{"formula": "triclinic hafnium platinum sulfide (HfPtS4)", "sg": "P1, #1", "case": "at a pressure of 6 GPa", "xc": "PET-MAD-S 1.6+D3(BJ) (machine-learned potential)", "atomic volume [Å3/atom]": 18.4}
{"formula": "Co4N", "sg": "Pm-3m", "case": "+2.25% biaxial strain in the (001) plane", "xc": "DFT (PBEsol)", "net magnetization [μB per atom]": 1.26}
{"formula": "orthorhombic Mn-Ni compound MnNi5", "sg": "Cmmm, #65", "xc": "MEAM (force field)", "arithmetic mean of the Voigt and Reuss shear moduli [GPa]": 78.49, "Hill Young's modulus EH [GPa]": 205.7, "Poisson's ratio νH in the Hill approximation": 0.310, "polycrystalline longitudinal sound velocity [km/s]": 5.751, "transverse elastic wave velocity in the polycrystal [km/s]": 3.015, "ΘD (elastic) [K]": 449.2}
{"formula": "orthorhombic B1 Te1", "sg": "Fmm2, #42", "case": "[010]–[100] shear strain: +1.12%", "xc": "HSE06 hybrid DFT", "remark": "doubtful", "direction-averaged hole mass mh (harmonic mean) [m_0]": 0.280}
{"formula": "monoclinic strontium lithium titanium selenide (Sr2Li2TiSe5)", "sg": "C2/m, #12", "xc": "r2SCAN meta-GGA", "average distance from the Li site to its 4 nearest neighbors [angstrom]": 2.526}
{"formula": "trigonal Al1 As3 In3 N1", "sg": "P3m1, #156", "case": "+1.2% equibiaxial strain in (0001)", "xc": "HSE06 hybrid DFT", "atomic volume [Å3/atom]": 24.0}
{"formula": "tetragonal Nb-V-Ru-Zn compound NbVRu4Zn2", "sg": "P4/mmm, #123", "case": "uniaxially strained by -1% along [110]", "xc": "DFT (PBEsol)", "atomic volume [Å3/atom]": 13.7}
{"formula": "Fe7Sn7F34", "sg": "C2/m", "xc": "HSE06 hybrid DFT", "remark": "not the ground state", "density [g cm⁻³]": 4.413, "⟨dNN⟩ [angstrom]": 1.995, "cell length a [angstrom]": 16.10, "b lattice parameter [angstrom]": 11.43, "cell length c [angstrom]": 7.807, "lattice parameter β (conventional cell) [°]": 101.9}